Task: estimate the HSE06 result for trigonal BaCaAg2Zn2 (No. 164).
Answer: cell volume per atom 26.5 Å^3/atom

Q: What does MACE-MPA-0 (machine-learned potential) give for beta-CoAl (+2% biaxial strain parallel to (111))?
A: The lowest zone-centre optic mode frequency (negative when imaginary) is 253.8 cm^-1.

Q: What does PET-OMAD-S+D3(BJ) (machine-learned potential) give for tetragonal RbKO (No. 131)?
A: The bulk modulus K is 31 GPa.

Task: estimate the HSE06 result for tetragonal LaSc2Cu (No. 99).
Answer: lowest zone-centre optic mode frequency (negative when imaginary) 77.05 cm^-1